Simulation summary

formula & space group & method & result & observed \\
\hline
GaCu$_{2}$Sc$_{3}$ & P$\bar{3}$m1 & r2SCAN meta-GGA & number of electrons in occupied 4p states per Ga atom 2.9; mean energy of the filled gallium 4p states measured from the Fermi level -2.26 eV & - \\
perovskite ErLaO$_{3}$ & - & r2SCAN meta-GGA & heat of formation -3.82 eV/atom & - \\
FeMgTl$_{2}$F$_{6}$ & Immm & r2SCAN+U & V/N 14.1 Å³ per atom & - \\
Sc3Zn & P63/mmc & r2SCAN meta-GGA & V/N 21.2 Å³ per atom & - \\
AlGaMgTe$_{3}$Se & P1 & r2SCAN+rVV10 & dE_g/dP -58.4 meV/GPa; calculated hydrostatic deformation potential of the gap (dE_g/dlnV) 1.95 eV; calculated derivative of the smallest direct gap with respect to ln V -1.68 eV; bulk modulus B 33.4 GPa & - \\
MnPt6Zn & P4/mmm & r2SCAN meta-GGA & interband contribution to ε$_{2}$ at 0.5 eV 55; interband contribution to ε$_{2}$ at 0.75 eV 58; interband contribution to ε$_{2}$ at 1 eV 45; interband contribution to ε$_{2}$ at 1.25 eV 36; interband contribution to ε$_{2}$ at 1.5 eV 30; interband contribution to ε$_{2}$ at 2 eV 23 & - \\
HgAgCsS$_{2}$ & Cmme & HSE06 hybrid DFT & calculated smallest direct band-gap energy E$_{g}$,dir 2.70 eV; calculated band gap in the presence of spin-orbit coupling 2.28 eV; calculated lowest direct energy gap with spin–orbit effects 2.68 eV & - \\
CoYF$_{6}$ & C2 & HSE06 hybrid DFT & calculated smallest direct band-gap energy E$_{g}$,dir 4.15 eV & - \\
HfSrGe$_{2}$O$_{7}$ & C2 & HSE06 hybrid DFT & calculated smallest direct band-gap energy E$_{g}$,dir 5.69 eV; calculated band gap in the presence of spin-orbit coupling 5.69 eV; calculated lowest direct energy gap with spin–orbit effects 5.69 eV & - \\
Ag$_{2}$Cl$_{6}$F & C2/c & r2SCAN+rVV10 & V$_{zz}$ at the Ag nucleus -5.72 ×10²¹ V/m²; Ag-site field-gradient asymmetry parameter 0.54; V$_{zz}$ at the F nucleus 22.9 ×10²¹ V/m²; F-site field-gradient asymmetry parameter 0.21 & - \\
Sn$_{3}$FeY & Cmmm & r2SCAN meta-GGA & mean net atomic charge of Y from Bader analysis 1.66 e; mean net atomic charge of Fe from Bader analysis -0.31 e; mean net atomic charge of Sn from Bader analysis -0.45 e & - \\
AgNaSiF$_{6}$ & P312 & r2SCAN meta-GGA & V$_{zz}$ at the Si nucleus 0.037 ×10²¹ V/m²; Si-site field-gradient asymmetry parameter 0.00; V$_{zz}$ at the F nucleus 11.8 ×10²¹ V/m²; F-site field-gradient asymmetry parameter 0.41 & - \\
C10H13ClN2O4 & P21 & r2SCAN+rVV10 & number of electrons in occupied 2p states per N atom 2.9; DOS-weighted average of E − E$_{VBM}$ over occupied N 2p states -7.31 eV; number of electrons in occupied 3p states per Cl atom 5.7; DOS-weighted average of E − E$_{VBM}$ over occupied Cl 3p states -0.35 eV & - \\
In$_{4}$AgLa$_{5}$ & P4/mmm & r2SCAN meta-GGA & plasma energy 3.11 eV; rms band velocity at the Fermi level 4.44 ×10⁵ m/s; bulk resistivity × electron mean free path 25.8 ×10⁻¹⁶ Ω m²; ω$_{p}$,min 2.84 eV; highest plasma frequency ω$_{p}$ in any direction 3.24 eV; best-axis ρλ 23.5 ×10⁻¹⁶ Ω m² & - \\
Ga$_{2}$Ir$_{2}$Ti & Pmmn & r2SCAN meta-GGA & resistivity–mean free path product along the worst axis 28.1 ×10⁻¹⁶ Ω m² & - \\
AgK$_{5}$O$_{2}$Se & P4/mmm & r2SCAN+rVV10 & CBM effective mass 1.20 m_0 & - \\
PmNdBr$_{3}$ & C2/m & r2SCAN+rVV10 & hole eff. mass (b direction) 2.1 m_0; m$_{h}$ at 14° to [100] 2.6 m_0; m$_{h}$ at 14° to the (001) plane normal 7.7 m_0 & - \\
Au$_{2}$Ag$_{3}$Y$_{4}$ & P$\bar{3}$m1 & r2SCAN meta-GGA & resistivity–mean free path product along the worst axis 18.0 ×10⁻¹⁶ Ω m² & - \\
In$_{2}$ZnO$_{4}$ & Pnma & r2SCAN meta-GGA & m$_{h}$* (∥ c) 1.2 m_0; hole effective mass along the a axis 1.7 m_0; hole eff. mass (b direction) 6.6 m_0 & - \\
ordered Ba$_{0.75}$Sr$_{0.25}$S & Cmmm & r2SCAN+rVV10 & stiffness matrix element C$_{44}$ 20.2 GPa; stiffness matrix element C$_{55}$ 46.0 GPa; stiffness matrix element C$_{66}$ 20.3 GPa & - \\
Sn$_{2}$P$_{2}$O$_{7}$ & P$\bar{1}$ & r2SCAN+rVV10 & V/N 15.3 Å³ per atom & - \\
PdCaGe & Imm2 & r2SCAN meta-GGA & stiffness matrix element C$_{11}$ 153 GPa; stiffness matrix element C$_{12}$ 46.0 GPa; stiffness matrix element C$_{13}$ 84.1 GPa; stiffness matrix element C$_{22}$ 122 GPa; stiffness matrix element C$_{23}$ 46.5 GPa; stiffness matrix element C$_{33}$ 135 GPa & - \\
TlS & R$\bar{3}$m & r2SCAN+rVV10 & G 13.9 GPa; modulus of elasticity 38.3 GPa; Poisson's ratio (μ) 0.37; density 7.94 g/cc; bulk modulus B 49.0 GPa; universal anisotropy index A^U 0.14 & bulk modulus 47.5 GPa (α-NaFeO2 type (TlS II), polycrystal, 298 K, high-pressure X-ray diffraction); TlS (tetragonal, I4/mcm): density 7.62 g/cm³ \\
Ba3Au9Sn2 & Immm & r2SCAN meta-GGA & Fermi-level density of states 0.32 per eV per atom & - \\
Nb$_{2}$AcK$_{3}$O$_{8}$ & P$\bar{3}$m1 & r2SCAN meta-GGA & number of electrons in occupied 3p states per K atom 6.0; DOS-weighted average of E − E$_{VBM}$ over occupied K 3p states -11.78 eV; number of electrons in occupied 6d states per Ac atom 1.1; DOS-weighted average of E − E$_{VBM}$ over occupied Ac 6d states -2.09 eV; number of electrons in occupied 5f states per Ac atom 0.5; DOS-weighted average of E − E$_{VBM}$ over occupied Ac 5f states -1.41 eV & - \\
SnMnBaS$_{4}$ & Fdd2 & r2SCAN+rVV10 & electron density-of-states effective mass 3.4 m_0; conduction band effective density of states N$_{c}$ at 300 K 1.6e+20 cm⁻³; separation between the lowest conduction band and the next one of the same spin 0.00 eV; hole eff. mass 11 m_0; m$_{h}$* (DOS) 7.7 m_0; effective valence band density of states (300 K) 5.3e+20 cm⁻³ & - \\
InSn3Bi & P21/m & HSE06 hybrid DFT & calculated band gap 0.00 eV & - \\
GaAgTe$_{3}$ & C2/c & HSE06 hybrid DFT & calculated smallest direct band-gap energy E$_{g}$,dir 0.48 eV; calculated band gap in the presence of spin-orbit coupling 0.39 eV; calculated lowest direct energy gap with spin–orbit effects 0.48 eV & - \\
C$_{7}$H$_{17}$EuO$_{11}$ & P$\bar{1}$ & r2SCAN+rVV10 & number of electrons in occupied 2p states per C atom 2.4; DOS-weighted average of E − E$_{VBM}$ over occupied C 2p states -4.52 eV; number of electrons in occupied 2p states per O atom 4.8; DOS-weighted average of E − E$_{VBM}$ over occupied O 2p states -3.23 eV & - \\
Cs2Hg3Sn2S8 & P-1 & r2SCAN+rVV10 & energy separation between the two highest valence bands 0.03 eV & - \\
DyNaSeS & R3m & r2SCAN meta-GGA & V/N 24.0 Å³ per atom & - \\
Nb3Co5 & Cmmm & r2SCAN meta-GGA & lightness in the CIE L*a*b* color space 79; CIE 1976 a* coordinate 1; b* value -1; CIELAB chroma 2 & - \\